| formula | case | method | μ [D] |
|---|---|---|---|
| gaseous CuC6H14PSe2, the monomer of Cu4(C6H14PSe2)4 (C6H14PSe2 has SMILES CC(C)P(=[Se])([Se-])C(C)C) | from the crystal with space group P21/c, Z = 4 per primitive cell | rev-vdW-DF2 | 2.80 |